Formula & Space group & Theory & Remark & Energy of formation [eV per atom] & experimental value \\
\hline
KNaAg$_2$Se$_2$ & P$\bar{3}$m1, No. 164 & r2SCAN meta-GGA & - & -0.77 & - \\
ScGa$_2$ & P6/mmm, No. 191 & r2SCAN meta-GGA & - & -0.62 & - \\
Ba$_3$Zn$_2$As$_4$ & C2/m, No. 12 & r2SCAN+SOC & - & -1.06 & - \\
HgGeF6 & R-3 & SCAN+rVV10 & - & -2.26 & - \\
BaHfS$_3$ & Cmmm, No. 65 & r2SCAN+SOC & - & -2.11 & - \\
RhPt$_3$ & Pmmm, No. 47 & PET-MAD-S 1.6 (machine-learned potential) & - & -0.04 & - \\
SrInGe & C2/m, No. 12 & optB86b-vdW & doubtful: it includes the strain energy of another functional's geometry & -0.52 & - \\
ScLiGa2 & R-3m & PET-MAD-S 1.6 (machine-learned potential) & - & -0.49 & - \\
MgTiTeO$_6$ & P312, No. 149 & DFT-LDA & doubtful: it includes the strain energy of another functional's geometry & -2.45 & - \\
MgGa$_2$SnAs$_4$ & I$\bar{4}$2m, No. 121 & PET-MAD-S 1.6 (machine-learned potential) & - & -0.40 & - \\
HfTaCu & P4/nmm, No. 129 & vdW-DF2 & - & 0.04 & - \\
Cr$_6$Al$_2$GaC$_3$ & C2/m, No. 12 & rev-vdW-DF2 & doubtful: it includes the strain energy of another functional's geometry & -0.12 & - \\
TiHfAu & P$\bar{3}$m1, No. 164 & HSE06 hybrid DFT & - & -0.12 & - \\
Cd$_2$HgZnTe$_4$ & Cm, No. 8 & DFT-LDA & doubtful: it includes the strain energy of another functional's geometry & -0.27 & - \\
B2 PdAl & Pm-3m & GGA-PBEsol & - & -0.90 & PdAl (phase not stated): formation enthalpy = -185 kJ/mol \\
Ga2Al4P3As3 & Pmm2 & PET-OMAD-S+D3(BJ) (machine-learned potential) & - & -0.39 & - \\